DFT results

Q: What does r2SCAN+rVV10 give for LaRuCo$_2$(11-20) surface [R3m] (4.1 Å film)?
A: The density of states within about 0.2 eV of the Fermi level is 0.665 states/eV per atom, the spin polarisation near the Fermi level is -29.05 % and the largest spin moment on one atom is 2.074 μB.